DFT results

| Compound | Theory | Distance to the nearest Au atom (at the easiest hop's saddle) [Å] | Height above the clean surface's outermost atom (at the easiest hop's saddle) [Å] | Bader charge (at the easiest hop's saddle) [e] | Magnitude of its Hirshfeld spin moment (at the easiest hop's saddle) [μB] |
|---|---|---|---|---|---|
| a single N adatom on Au(111) | r2SCAN+rVV10 | 1.99 | 1.15 | -0.66 | 0.00 |